DFT results

## hexagonal Zr3CoAl3Sn2 (P-62m, #189)
PBEsol results
remark: without LO-TO splitting
ω_max(Γ): 352 cm⁻¹

## tetragonal MgGa2 (I4/mmm, #139)
GAM results
remark: without LO-TO splitting
ω_max(Γ): 236 cm⁻¹

## rhombohedral Cd4HgS3Se2 (R3m, #160)
PBEsol results
remark: without LO-TO splitting
ω_max(Γ): 288 cm⁻¹

## trigonal NaAg2TlSe2 (P-3m1, #164)
PBEsol results
remark: without LO-TO splitting
ω_max(Γ): 164 cm⁻¹

## orthorhombic TaV2Ge6 (C222, #21)
PBEsol results
remark: without LO-TO splitting
ω_max(Γ): 281 cm⁻¹

## trigonal Ba7Sr4Ca (P-3m1, #164)
PET-MAD-S 1.6 (machine-learned potential) results
remark: without LO-TO splitting
ω_max(Γ): 104 cm⁻¹

## rhombohedral In3Al2PSb4 (R3m, #160)
PBEsol results
remark: without LO-TO splitting
ω_max(Γ): 409 cm⁻¹

## hexagonal VMo2CrN4 (P-6m2, #187)
MACE-MPA-0 (machine-learned potential) results
remark: without LO-TO splitting
ω_max(Γ): 562 cm⁻¹

## tetragonal Ti2GeO6 (P4_2/mnm, #136)
SevenNet-0+D3(BJ) (machine-learned potential) results
remark: without LO-TO splitting
ω_max(Γ): 769 cm⁻¹

## tetragonal ordered Ta0.2Nb0.8Mn (P4/mmm, #123)
PBEsol results
remark: without LO-TO splitting
ω_max(Γ): 303 cm⁻¹

## monoclinic Ni2AuCu8 (C2/m, #12)
MACE-MPA-0 (machine-learned potential) results
remark: without LO-TO splitting
ω_max(Γ): 221 cm⁻¹

## tetragonal FeCoNi3 (I4mm, #107)
MEAM (force field) results
remark: without LO-TO splitting
ω_max(Γ): 308 cm⁻¹